Formula; Case; Theory; Remark; log10 of the Ru(0001)/SiOCH uptake rate ratio at 150 °C; log10 of the Ru(0001)/SiOCH uptake rate ratio at 250 °C; log10 of the Ru(0001)/SiOCH uptake rate ratio at 350 °C
bare Ru(0001) versus methylated amorphous SiO2 (a model of SiOCH), with 2.8 Si-CH3 and 1.4 OH per nm²; "initial uptake of RuO4 after the inhibitor aniline (100 Pa; a layer with a one-molecule gap in each cell wherever it stays), precursor at 10 Pa"; transition-state theory on optB88-vdW//r²SCAN+rVV10 (no better than guessing on published processes); "r2SCAN+rVV10 missed its lab check on sticking probabilities; first steps on ideal surfaces, not a film's selectivity; one patch of a glass that a learned potential made; the slab may have a lower form; this approach missed its lab check on selectivity; uptake on Ru(0001) may be too high; uptake on SiOCH is rough"; 12.0; 10.5; 9.5